Calculations on SrNi in #194 (on the lattice of BaNi) with HSE03 yield a frequency of the lowest Γ-point optical mode (negative values denote imaginary frequencies) of 30.24 cm-1.
Calculations on ordered Sn0.1Si0.3Ge0.6 in #8 (+3.38% shear strain between [010] and [100]) with PBEsol yield a frequency of the lowest Γ-point optical mode (negative values denote imaginary frequencies) of 62.10 cm-1.
With r2SCAN, we obtain for Na3MnH6 in #148 a frequency of the lowest Γ-point optical mode (negative values denote imaginary frequencies) of -50.97 cm-1.
Calculations on BaMg2Ag2 in #139 with PBEsol yield a frequency of the lowest Γ-point optical mode (negative values denote imaginary frequencies) of 82.05 cm-1.
With r2SCAN, we obtain for Fe5Ga in #65 (+1.6% biaxial strain in the (001) plane, other dimensions held) a frequency of the lowest Γ-point optical mode (negative values denote imaginary frequencies) of 96.47 cm-1.
Calculations on MgY2Au in #123 with HISS yield a frequency of the lowest Γ-point optical mode (negative values denote imaginary frequencies) of 74.43 cm-1.
With vdW-DF, we obtain for AgAuSe2 in #12 (remark: doubtful: it relaxed to a cell whose proportions differ from the given one's by over 8%) a frequency of the lowest Γ-point optical mode (negative values denote imaginary frequencies) of 37.72 cm-1.
Calculations on Zr2RuPd in #225 with WC yield a frequency of the lowest Γ-point optical mode (negative values denote imaginary frequencies) of 107.8 cm-1.
With r2SCAN, we obtain for Ba2CuAu in #194 (-1.5% uniaxial strain along [1-100]) a frequency of the lowest Γ-point optical mode (negative values denote imaginary frequencies) of 10.21 cm-1.
Calculations on NbPdZn2 in P4/mmm with PET-OMat-S (machine-learned potential) yield a frequency of the lowest Γ-point optical mode (negative values denote imaginary frequencies) of 119.5 cm-1.
Calculations on ScPdCuGe2 in I-4m2 (-1.2% biaxial strain in the (001) plane) with HSE06 yield a frequency of the lowest Γ-point optical mode (negative values denote imaginary frequencies) of 97.57 cm-1.
Calculations on Cs2K2Cd4AsP3 in Cm (at 0.5 GPa) with HSE06 yield a frequency of the lowest Γ-point optical mode (negative values denote imaginary frequencies) of 42.80 cm-1.
Calculations on Hg3Zn2Se2Te3 in #160 with PBEsol yield a frequency of the lowest Γ-point optical mode (negative values denote imaginary frequencies) of 16.37 cm-1.
Calculations on ordered Mg0.5Zn0.5O in #141 (-2.4% uniaxial strain along [001]) with PBEsol yield a frequency of the lowest Γ-point optical mode (negative values denote imaginary frequencies) of 156.4 cm-1, an average lattice thermal conductivity at 300 K of 15.91 W/m·K, a κ_lat ⊥ c at 300 K of 15.70 W/m·K, a κL along the c axis at 300 K of 16.32 W/m·K and an orientation-averaged phonon thermal conductivity at 300 K for isotopically pure material of 16.12 W/m·K.
Calculations on HfZrRu2Sn2 in #115 with HSE06 yield a frequency of the lowest Γ-point optical mode (negative values denote imaginary frequencies) of -50.42 cm-1.
Calculations on ordered Mg0.8Zn0.2O in #166 (+0.8% biaxial strain in the (0001) plane) with PBEsol yield a frequency of the lowest Γ-point optical mode (negative values denote imaginary frequencies) of 111.0 cm-1, an average lattice thermal conductivity at 300 K of 11.82 W/m·K, a κ_lat ⊥ c at 300 K of 14.30 W/m·K, a κL along the c axis at 300 K of 6.843 W/m·K and an orientation-averaged phonon thermal conductivity at 300 K for isotopically pure material of 12.32 W/m·K.